First-principles data

Crystal; Space group; Case; Method; Theoretical direct band gap [eV]
rhombohedral Sr3WO6 (tristrontium tungstate); R-3; on the lattice of Ca3WO6; HSE03; 4.567
SnGe2STe2; Cm; -; DFT-LDA; 0.565
hexagonal Y2InGaO6; P-6m2; at 4 GPa; HSE06@PBE; 4.404
monoclinic GeSi5N8; Pm; +1.5% uniaxial strain along [010]; HSE06@PBE; 5.498